{"compound": "Cd₂Zn₄S₃Se₃", "space_group": "Pmm2", "system": "arsenic-for-selenium substitution (site 2 of 3), 1 of 6 replaced", "method": "PBEsol+D3", "remark": "doubtful: it includes the strain energy of another functional's geometry", "energy of substitution [eV]": 2.03}
{"compound": "Ag₃AuS₂", "space_group": "Ibam", "system": "(010)-oriented surface, 19.0 Å slab", "method": "LDA", "remark": "doubtful: it includes the strain energy of another functional's geometry", "surface energy σ [J/m²]": 0.38}
{"compound": "Hf2NiZnN", "space_group": "P4/nmm", "method": "r2SCAN", "lattice parameter a [angstrom]": 3.417, "unit-cell parameter c [angstrom]": 11.78, "D_calc [g cm⁻³]": 11.95, "⟨dNN⟩ [angstrom]": 2.289, "minimum nearest-neighbour distance [angstrom]": 2.166}
{"compound": "HfNb₂TiO₈", "space_group": "Imm2", "method": "r²SCAN+rVV10", "E_f [eV per atom]": -3.15}
{"compound": "Ti3Nb2Ru6Al", "space_group": "Pmm2", "system": "Sc substituting for Ti (next to 8 Ru), 1 in 6", "method": "r²SCAN+rVV10", "remark": "doubtful: the average over energy may be far from the value at the Fermi level itself, and can even change the other way", "DOS within ~0.4 eV of EF [states/eV per atom]": 0.324}
{"compound": "Hf₂FeCu", "space_group": "P4/mmm", "system": "(110)-oriented surface, 8.8 Å slab", "method": "r2SCAN", "DOS within ~0.2 eV of EF [states/eV per atom]": 0.740, "spin polarisation in the vicinity of the Fermi level [%]": -17.56, "largest on-site spin moment [μB]": 1.702}
{"compound": "HfTi₂Te₄Se₂", "space_group": "C2/c", "method": "MS-B86bl", "DOS within ~0.4 eV of EF [states/eV per atom]": 0.391}
{"compound": "Mg₃CdSe₄", "space_group": "P4̄3m", "method": "LDA", "electron band mass [m0]": 0.14}
{"compound": "Pt5NiAs", "space_group": "Pmmm", "system": "Ge substituting for As, 1 in 4", "method": "PBEsol", "DOS within ~0.4 eV of EF [states/eV per atom]": 1.109, "M_tot per cell [μB]": 0.000, "largest on-site spin moment [μB]": 0.705}
{"compound": "MnCo4Ge6", "space_group": "I-42m", "system": "(001) surface, 12.8 Å film", "method": "HISS", "DOS within ~0.2 eV of EF [states/eV per atom]": 0.199, "spin polarisation in the vicinity of the Fermi level [%]": 25.26, "largest on-site spin moment [μB]": 4.586}
{"compound": "Ta₃GeSi₅", "space_group": "C2", "method": "PBEsol", "E_f [eV per atom]": -0.52}
{"compound": "VMo₂CrN₄", "space_group": "P3m1", "system": "neutral vanadium-on-molybdenum antisite (site 1 of 2), 32-atom simulation cell", "method": "HSE06", "DOS within ~0.4 eV of EF [states/eV per atom]": 0.215, "spin polarisation in the vicinity of the Fermi level [%]": -5.76, "M_tot per cell [μB]": 5.706, "largest on-site spin moment [μB]": 2.362}
{"compound": "La₅Y₃Sb₈", "space_group": "R3̄m", "system": "neutral lanthanum vacancy defect (site 3 of 3), 32-atom simulation cell", "method": "HSE06", "calculated gap between the highest occupied and lowest unoccupied levels [eV]": 0.000}
{"compound": "Ca2MgCu4Ga3", "space_group": "C222", "method": "r2SCAN", "lattice parameter a [angstrom]": 5.892, "b-axis lattice constant [angstrom]": 5.904, "unit-cell parameter c [angstrom]": 10.39}
{"compound": "InGaAlAs₃", "space_group": "P3m1", "system": "(112̄0)-oriented surface, 10.3 Å slab", "method": "MGGAC", "ionization potential (IP) [eV]": 5.72}
{"compound": "TaW2Mo4", "space_group": "I4mm", "system": "(110) surface, 4.5 Å film", "method": "r2SCAN", "surface energy σ [J/m²]": 3.11}
{"compound": "ZrIrGa5", "space_group": "P4/mmm", "method": "HISS", "DOS within ~0.4 eV of EF [states/eV per atom]": 0.278}
{"compound": "Pd3PtTe6", "space_group": "Cm", "method": "PET-OMat-S (machine-learned potential)", "V/N [A^3/atom]": 24.7}
{"compound": "Y₃Co₇Si₂", "space_group": "C2/m", "system": "aluminum-for-silicon substitution, 1 of 6 replaced", "method": "r2SCAN", "energy of substitution [eV]": 0.51}
{"compound": "MgCd₂ZnO₄", "space_group": "P1", "system": "neutral magnesium vacancy defect, 32-atom simulation cell", "method": "r2SCAN", "mean radial shift ⟨Δr⟩ of the defect's first neighbours (negative if inward) [angstrom]": 0.282, "largest displacement of a host atom [angstrom]": 0.359}
{"compound": "Ta3Cr2Mn", "space_group": "Cmmm", "method": "PBEsol", "V/N [A^3/atom]": 14.2}
{"compound": "scheelite-type YVO₄", "space_group": "I4₁/a", "system": "(101)-oriented surface, 13.7 Å slab", "method": "PBEsol", "CBM depth below vacuum [eV]": 3.01}
{"compound": "Mg₁₄YSc", "space_group": "P4/mmm", "method": "LDA", "DOS within ~0.4 eV of EF [states/eV per atom]": 0.465}
{"compound": "Co₅Pd₃", "space_group": "R3m", "system": "(112̄0)-oriented surface, 6.5 Å slab", "method": "r2SCAN", "DOS within ~0.2 eV of EF [states/eV per atom]": 0.777, "spin polarisation in the vicinity of the Fermi level [%]": -60.26, "largest on-site spin moment [μB]": 2.231}
{"compound": "Nb₂NiAl₃", "space_group": "P6₃/mmc", "method": "PET-OMat-S (machine-learned potential)", "V/N [A^3/atom]": 15.0}
{"compound": "TaSe₂", "system": "neutral selenium-on-tantalum antisite in a sheet, 36-atom supercell, Se-rich conditions", "method": "r²SCAN+D3(BJ)", "remark": "doubtful: it includes the strain energy of another functional's geometry", "formation energy E_f [eV]": 0.64}
{"compound": "U₂SbN₂", "space_group": "I4/mmm", "system": "(101)-oriented surface, 10.9 Å slab", "method": "PBEsol", "magnetic moment per atom [Bohr magnetons per atom]": 0.60}
{"compound": "TiMn2Sb", "space_group": "Fm-3m", "method": "vdW-DF2", "magnetic moment per atom [Bohr magnetons per atom]": 0.23}
{"compound": "Pb2Cd6Se5Te3", "space_group": "P1", "system": "neutral Cd-on-Te antisite (site 3 of 3), 32-atom cell, from the pure elements", "method": "LDA", "remark": "doubtful: it includes the strain energy of another functional's geometry", "formation energy E_f [eV]": 2.61}
{"compound": "K₄BeAs₂", "space_group": "R3̄m", "system": "selenium-for-arsenic substitution, 1 of 8 replaced", "method": "HSE06", "calculated maximum gap around the Fermi energy [eV]": 1.199, "calculated gap between the highest occupied and lowest unoccupied levels [eV]": 0.000}
{"compound": "Mg3Ga", "space_group": "Pm-3m", "method": "HSE06", "remark": "doubtful: it includes the strain energy of another functional's geometry", "E_f [eV per atom]": -0.07}
{"compound": "MgLaAu₂Zn₂", "space_group": "P3̄m1", "system": "(112̄0)-oriented surface, 4.5 Å slab", "method": "PET-MAD-S 1.6 (machine-learned potential)", "surface energy σ [J/m²]": 1.05}